Computed values

Compound	Symmetry	Case	Functional	Remark	E_surf [J/m^2]
spinel Lu2MgSe4	-	(111) slab	r²SCAN+rVV10	-	0.87
LaScNiP2	P-3m1	(10-14) surface, no spin	DFT (r2SCAN)	-	1.29
CaZn7Te8O32	C2, monoclinic	(010) slab	DFT (r2SCAN)	-	0.66
Heusler Co2TaAl	-	(111) slab	DFT (r2SCAN)	-	3.11
NaSrHfSbO6	F-43m	(210) surface	DFT (r2SCAN)	may be polar	1.68
CsCl-type GdCd	-	(211) slab	DFT (r2SCAN)	-	1.06
CaAu3Sn2	Pnma	(001) surface	DFT (r2SCAN)	-	0.63
HfTi3	P6_3/mmc, hexagonal	(20-21) slab	r²SCAN+rVV10	-	2.28